Calculated properties

When the reaction [C2H2N3]* + HfCp(NMe2)3 → NMe2* + [C2H2N3]Hf(C5H5)(NMe2)2 (HfCp(NMe2)3 = (cyclopentadienyl)tris(dimethylamido)hafnium) at a full inhibitor layer of 1,2,4-triazole (bound by triazole + OH* → C2H2N3* + H2O; 3.4 per nm²), less one molecule per cell, on amorphous SiO<sub>2</sub> film surface with an areal OH density of 4.1/nm² (lateral cell area 1.45 nm², under 10 Pa of gas) is calculated with transition-state theory on optB88-vdW//r2SCAN+rVV10 (remark: not checked against measurements; a higher saddle may lie on the way; an unconfirmed saddle; one patch of a glass that a learned potential made; the by-product is still bonded; the slab has a lower form; with estimated vibrations), the log10 of the net rate per site in s⁻¹, ignoring competing reactions (150 °C) is 1.1, the log10 of the net rate per site in s⁻¹, ignoring competing reactions (250 °C) is 0.1 and the log10 of the net rate per site in s⁻¹, ignoring competing reactions (350 °C) is -0.5.